Simulation summary

Calculations on wurtzite magnesium selenide with PET-OMat-S (machine-learned potential) yield a lowest zone-center optical phonon frequency (negative if imaginary) of 57.19 1/cm. With GGA-PBEsol, we obtain for In3 N7 Sc4 in R3m a lowest zone-center optical phonon frequency (negative if imaginary) of 65.76 1/cm, a direction-averaged optical dielectric constant of 9.848, a lattice thermal conductivity at 300 K, averaged over x, y and z of 9.037 W/m-K, a 300 K lattice thermal conductivity (LTC) transverse to the c axis of 10.34 W/m-K, an average κ$_{L}$ at 300 K (isotopically pure) of 9.044 W/m-K and a directionally averaged long-wavelength refractive index of 3.138. Calculations on Cu2CdSiO4 in C2/m with r²SCAN yield a lowest zone-center optical phonon frequency (negative if imaginary) of 92.86 1/cm, a direction-averaged optical dielectric constant of 5.271 and a directionally averaged long-wavelength refractive index of 2.296. With SevenNet-0 (machine-learned potential), we obtain for aluminium niobate in Pnc2 (under uniaxial strain of +0.8% in the [100] direction) a lowest zone-center optical phonon frequency (negative if imaginary) of 119.2 1/cm. With GGA-PBEsol, we obtain for B20 manganese silicide in P2$_{1}$3 a lowest zone-center optical phonon frequency (negative if imaginary) of 214.8 1/cm. Calculations on Co1 Cr1 F6 in R$\bar{3}$ with GGA-PBEsol (remark: not the ground state) yield a lowest zone-center optical phonon frequency (negative if imaginary) of 117.4 1/cm. Calculations on europium dicarbide in I4/mmm with SevenNet-0 (machine-learned potential) yield a lowest zone-center optical phonon frequency (negative if imaginary) of 175.3 1/cm. Calculations on Ag2 Au1 In1 in P4/mmm with r²SCAN yield a lowest zone-center optical phonon frequency (negative if imaginary) of 67.81 1/cm, a ρ$_{ab}$ (phonon-limited, 300 K) of 6.358 μΩ·cm, a c-axis electron-phonon resistivity at 300 K of 7.218 μΩ·cm, an e-ph coupling constant of 0.411 and an electronic mean free path at T = 300 K of 14.78 nm. Calculations on LuWO4 in P2/c with MACE-MPA-0 (machine-learned potential) yield a lowest zone-center optical phonon frequency (negative if imaginary) of 65.70 1/cm. Calculations on Ag1 Ga6 La1 in P4/mmm with PET-OMAD-S (machine-learned potential) yield a lowest zone-center optical phonon frequency (negative if imaginary) of 15.59 1/cm. Calculations on Al5 As2 Sb3 in I$\bar{4}$m2 (under biaxial strain of -1% in the (001) plane) with r²SCAN yield a lowest zone-center optical phonon frequency (negative if imaginary) of 56.89 1/cm, a lattice thermal conductivity at 300 K, averaged over x, y and z of 38.66 W/m-K, a 300 K lattice thermal conductivity (LTC) transverse to the c axis of 44.53 W/m-K and an average κ$_{L}$ at 300 K (isotopically pure) of 39.58 W/m-K. Calculations on C1 N3 Nb1 Ta3 in Pm with GGA-PBEsol yield a lowest zone-center optical phonon frequency (negative if imaginary) of 150.2 1/cm, an e-ph coupling constant of 0.271 and an electronic mean free path at T = 300 K of 7.145 nm.